Simulation summary

a-Te₅₀Sb₂₉Ge₂₁; r²SCAN with HSE06's shift (remark: a learned potential made the glass; this method failed a lab check: Tauc gap, between like materials); calculated Tauc-plot optical bandgap 0.535 eV
amorphous ZnO/Ga₂O₃-doped SnO₂ (14.1 mol% ZnO and 8.7 mol% Ga₂O₃); r²SCAN with HSE06's shift (remark: a learned potential made the glass); calculated Tauc-plot optical bandgap 2.24 eV; RI at 633 nm 2.062
a-B₂O₃-SiO₂ (37.9 mol% B₂O₃, balance SiO₂); r²SCAN with HSE06's shift (remark: a learned potential made the glass); calculated Tauc-plot optical bandgap 8.21 eV; RI at 633 nm 1.464
a-Se₄₀Ge₂₉Te₁₇In₁₄; r²SCAN with HSE06's shift (remark: a learned potential made the glass; this method failed a lab check: Tauc gap, between like materials); calculated Tauc-plot optical bandgap 0.861 eV
amorphous Zr71Si29 oxide; r²SCAN with HSE06's shift (remark: a learned potential made the glass); calculated Tauc-plot optical bandgap 5.33 eV; RI at 633 nm 1.975
a-Hf₀.₉₃Ti₀.₀₇O₂; r²SCAN with HSE06's shift (remark: a learned potential made the glass); calculated Tauc-plot optical bandgap 4.57 eV; RI at 633 nm 2.109
a-SiO₂-B₂O₃-Al₂O₃-Li₂O (16 mol% B₂O₃, 6.4 mol% Al₂O₃ and 5.8 mol% Li₂O, balance SiO₂); r²SCAN with HSE06's shift (remark: a learned potential made the glass); calculated Tauc-plot optical bandgap 7.65 eV; RI at 633 nm 1.460
a-Al₂O₃-SrO-SiO₂-Na₂O (34.1 mol% SrO, 17.8 mol% SiO₂ and 5.9 mol% Na₂O, balance Al₂O₃); r²SCAN with HSE06's shift (remark: a learned potential made the glass); calculated Tauc-plot optical bandgap 5.28 eV; RI at 633 nm 1.629
amorphous Si84B10Ba6 oxynitride with 68% N; r²SCAN with HSE06's shift (remark: a learned potential made the glass); calculated Tauc-plot optical bandgap 4.82 eV; RI at 633 nm 1.841
a-Al₂O₃-BaO-HfO₂ (36.5 mol% HfO₂ and 25.8 mol% Al₂O₃, balance BaO); r²SCAN with HSE06's shift (remark: a learned potential made the glass); calculated Tauc-plot optical bandgap 5.53 eV; RI at 633 nm 1.809
a-SnO₂-ZnO-WO₃ (25 mol% ZnO and 15 mol% WO₃, balance SnO₂); r²SCAN with HSE06's shift (remark: a learned potential made the glass); calculated Tauc-plot optical bandgap 3.07 eV; RI at 633 nm 2.048
amorphous MgO/GeO₂-doped SiO₂ (12 mol% MgO and 6 mol% GeO₂); r²SCAN with HSE06's shift (remark: a learned potential made the glass); calculated Tauc-plot optical bandgap 6.04 eV; RI at 633 nm 1.504
a-HfO₂-Al₂O₃-GeO₂-ZrO₂ (21.2 mol% GeO₂, 13.4 mol% ZrO₂ and 11.7 mol% Al₂O₃, balance HfO₂); r²SCAN with HSE06's shift (remark: a learned potential made the glass); calculated Tauc-plot optical bandgap 5.36 eV; RI at 633 nm 1.996
a-Si₀.₆₃B₀.₂₉Al₀.₀₈O₀.₅₁N₀.₈₇; r²SCAN with HSE06's shift (remark: a learned potential made the glass); calculated Tauc-plot optical bandgap 4.71 eV; RI at 633 nm 1.831
amorphous Nb70Ti16Si14 oxide; r²SCAN with HSE06's shift (remark: a learned potential made the glass); calculated Tauc-plot optical bandgap 4.21 eV; RI at 633 nm 2.075
a-HfO₂-Ta₂O₅-Al₂O₃ (18.2 mol% Ta₂O₅ and 16.9 mol% Al₂O₃, balance HfO₂); r²SCAN with HSE06's shift (remark: a learned potential made the glass); calculated Tauc-plot optical bandgap 4.84 eV; RI at 633 nm 2.059
amorphous ZrO₂/Al₂O₃/B₂O₃-doped SiO₂ (10.8 mol% ZrO₂, 4.9 mol% Al₂O₃ and 3.2 mol% B₂O₃); r²SCAN with HSE06's shift (remark: a learned potential made the glass); calculated Tauc-plot optical bandgap 5.83 eV; RI at 633 nm 1.521
a-Hf₀.₇₁Al₀.₂₉O₁.₅₉N₀.₁₈; r²SCAN with HSE06's shift (remark: a learned potential made the glass); calculated Tauc-plot optical bandgap 4.51 eV; RI at 633 nm 2.090
a-Se₆₂As₃₁In₇; r²SCAN with HSE06's shift (remark: a learned potential made the glass; this method failed a lab check: Tauc gap, between like materials); calculated Tauc-plot optical bandgap 1.49 eV
amorphous In40Sn26Mg24W10 oxide; r²SCAN with HSE06's shift (remark: a learned potential made the glass); calculated Tauc-plot optical bandgap 3.15 eV; RI at 633 nm 2.018
a-Hf₀.₅₆Ti₀.₂₃Si₀.₂₁O₂; r²SCAN with HSE06's shift (remark: a learned potential made the glass); calculated Tauc-plot optical bandgap 4.28 eV; RI at 633 nm 2.028
a-Ta₂O₅-GeO₂-TiO₂-ZrO₂ (31.3 mol% TiO₂, 20.5 mol% Ta₂O₅ and 12 mol% ZrO₂, balance GeO₂); r²SCAN with HSE06's shift (remark: a learned potential made the glass); calculated Tauc-plot optical bandgap 4.43 eV; RI at 633 nm 2.022
amorphous Si78B22 oxynitride with 39% N; r²SCAN with HSE06's shift (remark: a learned potential made the glass); calculated Tauc-plot optical bandgap 5.56 eV; RI at 633 nm 1.657
amorphous Al63Mg21Zr16 oxide; r²SCAN with HSE06's shift (remark: a learned potential made the glass); calculated Tauc-plot optical bandgap 5.44 eV; RI at 633 nm 1.793